First-principles data

We ran HSE06 on Mg on Al's site next to Mg on Al's site in wurtzite AlN [P63mc] (charge 0, spin 1, about Cs symmetry, nucleus: Al with 4 N at 1.87 to 1.91 Å, 4.43 Å from the atom with the most spin, mean of 2 alike) and found that its ²⁷Al nuclear quadrupole coupling constant (NQCC) is 5.50 MHz, its η_EFG is 0.49, its spin density integrated over the atom's Voronoi cell is -0.004 electrons, its l = 0 projected spin population in the atom's PAW sphere is -0.003 electrons, its PAW-sphere p spin population of the atom is -0.004 electrons and its d-orbital spin population in the atom's PAW sphere is 0.003 electrons.
When La on Al's site next to a vacancy of O in α-Al2O3 [R-3c] (charge +1, spin 1/2, about C1 symmetry, nucleus: Al with 5 O at 1.74 to 1.98 Å, 3.86 Å from the atom with the most spin) is calculated with DD-PBE0 on HSE06 geometries, the ²⁷Al nuclear quadrupole coupling constant (NQCC) is 6.55 MHz and the spin density integrated over the atom's Voronoi cell is 0.065 electrons.